{"formula": "clean Ir(111)", "case": "surface Ir atom (bonded to 9 Ir, and to Br of the adsorbate; level with the adsorbate-free surface's top heavy atom; one of 6 alike) beside reacted Br2 (split into 2 × Br (on Ir)), coverage 0.98 per nm²", "xc": "r²SCAN+rVV10", "remark": "other products may be lower", "shortest Ir–Ir bond length [Å]": 2.63, "longest Ir–Ir bond length [Å]": 2.81, "Ir–Br bond length to the adsorbate [Å]": 2.61}